Simulation summary

Within r²SCAN+rVV10, the band of the O-H stretch of OH bonded to Hf (one mode per cell) at the reacting site after the step Hf-O-H* + GaMe3 → Hf-O-GaMe2* + CH4 (earlier: HfCl4 binds at O-H and loses Cl as HCl, then H2O replaces the grafted group's Cl with OH, releasing HCl (three times)) on SiO2(101) (α-cristobalite, 4.9 single silanols/nm²) (1.6 nm² surface cell) (remark: not checked against measurements; the product may have lower forms) is found to have an IR band intensity per simulation cell (electric field along the surface normal) of 6.0 km/mol.